Calculated properties

Ru cluster (n = 6) deposited on α-cristobalite SiO<sub>2</sub>(101) with 4.9 Q³ (single) silanols per nm², before reaction with the surface | r²SCAN+rVV10 (remark: this method missed its lab check; may include a change of the surface itself; rests on an intact structure that is metastable against reacting with the surface; the program warned about an electronic state; the flat form isn't level) | energy of the heaped or upright form less the flat-lying form -3.88 eV
Ti_2/CH<sub>3</sub>–Si(111) (one CH<sub>3</sub> on each top-layer Si atom), before reaction with the surface | r²SCAN+rVV10 (remark: this method missed its lab check; may include a change of the surface itself; an atom lies within the surface; rests on an intact structure that is metastable against reacting with the surface; the flat form isn't level) | energy of the heaped or upright form less the flat-lying form 1.29 eV
clean TiC(100) surface with an adsorbed Ag_5 cluster, before reaction with the surface | PBEsol (remark: the same calculation in r2SCAN+rVV10 missed its lab check) | energy of the heaped or upright form less the flat-lying form -0.19 eV
adsorbed ruthenium cluster of 5 atoms on clean α-MoO<sub>3</sub>(010), before reaction with the surface | rev-vdW-DF2 (remark: the same calculation in r2SCAN+rVV10 missed its lab check; may include a change of the surface itself; an atom lies within the surface) | energy of the heaped or upright form less the flat-lying form 0.47 eV
6-atom Mo nucleus on a Co(0001) substrate, before reaction with the surface | r²SCAN+rVV10 (remark: this method missed its lab check; a larger cell may hold a lower, longer shape; rests on an intact structure that is metastable against reacting with the surface) | energy of the heaped or upright form less the flat-lying form 0.61 eV
6-atom Al nucleus on a Pt(111) substrate, before reaction with the surface | RPBE (remark: the same calculation in r2SCAN+rVV10 missed its lab check; rests on an intact structure that is metastable against reacting with the surface) | energy of the heaped or upright form less the flat-lying form 1.39 eV
3-atom Ag cluster on a θ-TaN(0001) slab whose next N plane is replaced entirely by NH, before reaction with the surface | r²SCAN+rVV10 (remark: this method missed its lab check; the program warned about an electronic state; the slab's magnetism may be an artefact; an idealized termination) | energy of the heaped or upright form less the flat-lying form -0.78 eV
clean TiN(100) surface with an adsorbed Au_5 cluster, before reaction with the surface | r²SCAN+rVV10 (remark: this method missed its lab check; a larger cell may hold a lower, longer shape) | energy of the heaped or upright form less the flat-lying form 1.05 eV
a 6-atom Ti cluster on a free monolayer of MoS2, with one top S in 16 missing, unreacted with the surface | HSE06+D3(BJ)//r²SCAN+rVV10 (remark: the same calculation in r2SCAN+rVV10 missed its lab check; rests on an intact structure that is metastable against reacting with the surface; the flat form isn't level) | energy of the heaped or upright form less the flat-lying form 0.00 eV
5-atom Ag cluster on bare β-Mo<sub>2</sub>N(001), before reaction with the surface | r²SCAN+rVV10 (remark: this method missed its lab check; the slab's magnetism may be an artefact) | energy of the heaped or upright form less the flat-lying form 1.69 eV
Re3 cluster adsorbed on monolayer WSe<sub>2</sub>, before reaction with the surface | r²SCAN+rVV10 (remark: this method missed its lab check; rests on an intact structure that is metastable against reacting with the surface; the flat form may be barely stable, or a saddle) | energy of the heaped or upright form less the flat-lying form -0.73 eV
clean AlN(10-10) surface with an adsorbed Zn_5 cluster, before reaction with the surface | PBEsol (remark: the same calculation in r2SCAN+rVV10 missed its lab check) | energy of the heaped or upright form less the flat-lying form 0.55 eV
4-atom Pt nucleus on an Ag(111) substrate, before reaction with the surface | r²SCAN+rVV10 (remark: this method missed its lab check; rests on an intact structure that is metastable against reacting with the surface) | energy of the heaped or upright form less the flat-lying form 1.00 eV
a 4-atom Bi cluster on bare α-Al2O3(0001), unreacted with the surface | r²SCAN+rVV10 (remark: this method missed its lab check; the flat form isn't level) | energy of the heaped or upright form less the flat-lying form -0.49 eV
a 6-atom Ru cluster on bare β-Si3N4(0001), unreacted with the surface | PBEsol (remark: the same calculation in r2SCAN+rVV10 missed its lab check; the surface is metastable, as it has a lower form) | energy of the heaped or upright form less the flat-lying form 0.81 eV
a 2-atom Ir cluster on monolayer h-BN, unreacted with the surface | PBEsol (remark: the same calculation in r2SCAN+rVV10 missed its lab check) | energy of the heaped or upright form less the flat-lying form -0.20 eV
5-atom W nucleus on a Cu(111) substrate, before reaction with the surface | RPBE (remark: the same calculation in r2SCAN+rVV10 missed its lab check) | energy of the heaped or upright form less the flat-lying form -0.85 eV
5-atom Pd nucleus on a W(110) substrate, before reaction with the surface | r²SCAN+rVV10 (remark: this method missed its lab check) | energy of the heaped or upright form less the flat-lying form 1.95 eV
6-atom Mo cluster on hydroxylated monoclinic HfO2(-111), with 2.3 terminal OH and 2.3 bridging OH per nm², before reaction with the surface | HSE06+D3(BJ)//r²SCAN+rVV10 (remark: the same calculation in r2SCAN+rVV10 missed its lab check; rests on an intact structure that is metastable against reacting with the surface; the program warned about an electronic state; the flat form isn't level) | energy of the heaped or upright form less the flat-lying form -1.86 eV
adsorbed Rh cluster of size n = 4 on Rh(111), before reaction with the surface | RPBE (remark: the same calculation in r2SCAN+rVV10 missed its lab check; its magnetic state differs between methods) | energy of the heaped or upright form less the flat-lying form 0.84 eV
a 3-atom Au cluster on graphene, unreacted with the surface | PBEsol (remark: the same calculation in r2SCAN+rVV10 missed its lab check) | energy of the heaped or upright form less the flat-lying form -0.66 eV
a 5-atom Rh cluster on bare RuO2(110), unreacted with the surface | RPBE (remark: the same calculation in r2SCAN+rVV10 missed its lab check; the slab's magnetism may be an artefact) | energy of the heaped or upright form less the flat-lying form -1.43 eV
6-atom Ti nucleus on a Mo(110) substrate, before reaction with the surface | r²SCAN+rVV10 (remark: this method missed its lab check) | energy of the heaped or upright form less the flat-lying form 1.88 eV
clean TaC(100) surface with an adsorbed Mo_5 cluster, before reaction with the surface | RPBE (remark: the same calculation in r2SCAN+rVV10 missed its lab check) | energy of the heaped or upright form less the flat-lying form -0.34 eV